Calculations on the (100) surface of Ni4ZnAl (space group C2/m) (11.5 Å film) with PET-OMat-S (machine-learned potential) yield a surface energy σ of 2.1 J m⁻².
Calculations on FeZr$_{3}$ (100) (space group Cmcm) (8.1 Å film) with HSE yield an electronic DOS in a window of about ±0.2 eV centered on the Fermi energy of 0.685 states/eV per atom, a spin polarization ratio near the Fermi energy of -9.44 % and a maximum spin magnetic moment on a single atom of 2.806 Bohr magnetons.
Calculations on neutral V$_{\mathrm{Se}}$ (site 4 of 5) in TaZr$_{2}$Se$_{5}$Te (space group P1) (36-atom cell) with r2SCAN+D3(BJ) yield an electronic DOS in a window of about ±0.4 eV centered on the Fermi energy of 0.373 states/eV per atom.
With r2SCAN+rVV10, we obtain for neutral Ti$_{\mathrm{Ta}}$ in FeTaTi$_{2}$ (space group P4/mmm) (32-atom cell, from the pure elements) a formation enthalpy of -0.1 eV.
Calculations on V5W4Cr (space group P4/mmm) with PET-OMat-S (machine-learned potential) yield a ΔH$_{f}$ of -0.1 eV per atom.
With GGA-PBEsol, we obtain for CdCu$_{2}$Nd$_{2}$ (110) (space group Cmmm) (4.0 Å film) (remark: doubtful) an electronic DOS in a window of about ±0.2 eV centered on the Fermi energy of 3.169 states/eV per atom.
With AM05, we obtain for Ta$_{2}$CaSrN$_{2}$O$_{4}$ (space group Pm) a cell volume per atom of 13 Å³ per atom.
Calculations on Sn$_{2}$InCu (110) (space group P4/mmm) (11.3 Å film) with vdW-DF3-opt1 yield a computed electronic band gap of 0.0 eV.